Calculated properties

| crystal | case | functional | remark | result |
|---|---|---|---|---|
| SiO2(101) (α-cristobalite, 4.9 single silanols/nm²) | band of the Sn-O stretch of OH bonded to Hf and Sn (one mode per cell) at the reacting site after the step Sn-O-H* + HfCl4 → Sn-O-HfCl3* + HCl (earlier: SnCl4 binds at O-H and loses Cl as HCl, then H2O replaces the grafted group's Cl with OH, releasing HCl (three times)), lateral cell size 1.6 nm² | r2SCAN+rVV10 | the product may have lower forms | d_avg of the bonds involved in the stretching mode 2.081 Å; axial component of the bond's Cartesian interatomic force constant 9.1 eV/Å² |
| amorphous In-Ga-Zn-O (In:Ga:Zn = 2:3:1) | O atom (bonded to 1 In and 2 Ga; to 1 In and 3 Ga without the defect; 2.90 Å from the defect) at an O vacancy (charge +2; the missing O was bonded to 2 In and 1 Ga; nearest metals In at 2.1 Å, In at 2.4 Å, Ga at 2.8 Å, Ga at 3.1 Å and Zn at 3.3 Å) | HSE06 on r2SCAN geometries | such values missed their lab check; a learned potential made the glass; includes a lasting rearrangement of the glass | C_Q(¹⁷O) -3.40 MHz |